Calculated properties

According to PBEsol, AlRu (P6̄m2, hexagonal) has a frequency of the lowest Γ-point optical mode (negative values denote imaginary frequencies) of 231.8 cm-1. At the PBE level, Si (C2/m, monoclinic) (-0.8% biaxial strain in the (001) plane) shows a frequency of the lowest Γ-point optical mode (negative values denote imaginary frequencies) of 84.45 cm-1. According to MACE-MPA-0 (machine-learned potential), Fe3Pd (C2/m) has a frequency of the lowest Γ-point optical mode (negative values denote imaginary frequencies) of 82.23 cm-1. According to MACE-MPA-0 (machine-learned potential), BiCa₂NbO₆ (P4/mmm, tetragonal) has a frequency of the lowest Γ-point optical mode (negative values denote imaginary frequencies) of -232.1 cm-1.